Calculated properties

[r²SCAN+rVV10] Zr5Se8 [Cm]: number of electrons in occupied 4d states per Zr atom = 2.9, number of electrons in occupied 4p states per Se atom = 4.5, centre of gravity of the occupied Se 4p states with respect to the Fermi energy = -3.79 eV
[r²SCAN shifted to the HSE06 gap] Cd2UWO8 [Cmmm]: n(0) = 2.17, high-frequency dielectric constant ε∞ = 4.73, index of refraction at 589 nm = 2.25, Δn (long-wavelength limit) = 0.312, birefringence at 589 nm = 0.356, Abbe coefficient = 21
[DFT-r2SCAN] In2Au9Ba [R-3m]: dNN(Au–Au) = 2.74 Å, nearest-neighbour Au–In distance = 3.12 Å, nearest-neighbour Ba–Au distance = 3.32 Å
[r²SCAN+rVV10] MgLa2CaN [P4/mmm]: Drude plasma frequency = 3.21 eV, RMS Fermi velocity = 3.55 ×10⁵ m/s, ρ0λ product = 17.7 ×10⁻¹⁶ Ω m², lowest Drude plasma frequency = 3.10 eV, largest principal plasma frequency = 3.41 eV, resistivity × MFP along the best axis = 17.6 ×10⁻¹⁶ Ω m²